DFT results

Calculations on a surface Ru atom (bonded to 9 Ru, and to Cl and Hf of the adsorbate; 0.1 Å above the adsorbate-free surface's top heavy atom; one of 2 alike) beside the adsorbed product of the step HfCl4 → HfCl3* + Cl* on clean Ru(0001) (adsorption density 0.99 nm⁻²) with PBEsol ΔSCF on r2SCAN+rVV10 geometries (remark: its lab check passed, but had no case like this; the product may have lower forms) yield a core-level Ru 3d5/2 binding energy (from the Fermi level, calibrated to one measured line) of 279.76 eV and a core-level Ru 3d5/2 binding-energy shift (relative to the substrate's own line) of -0.23 eV. With PBEsol ΔSCF on r2SCAN+rVV10 geometries, we obtain for a surface Ru atom (bonded to 6 Al and 4 Ru, and to 3 C and Ru of the adsorbate; 0.4 Å above the adsorbate-free surface's top heavy atom) beside reacted (benzene)(1,3-cyclohexadiene)ruthenium (split into C12H13Ru (on Al and Ru) and H (on Ru)) on clean RuAl(110) (adsorption density 1.00 nm⁻²) (remark: its lab check passed, but had no case like this; its calibration, in a metal, may not carry over; other products may be lower) a core-level Ru 3d5/2 binding energy (from the Fermi level, calibrated to one measured line) of 279.34 eV.